a-InGaZnO$_4$ (low density, 5.53 g/cc), O atom (bonded to 1 Ga and 2 Zn; to 1 Ga and 3 Zn without the defect; 3.32 Å from the defect) at interstitial H (charge +1; as a hydroxyl; nearest metals In at 2.5 Å, Zn at 2.6 Å, In at 2.6 Å, Zn at 2.7 Å and Ga at 2.9 Å)
functional: LAK on r²SCAN geometries
remark: such values missed their lab check; a learned potential made the glass; includes a lasting rearrangement of the glass
¹⁷O quadrupolar coupling constant C_Q: 4.04 MHz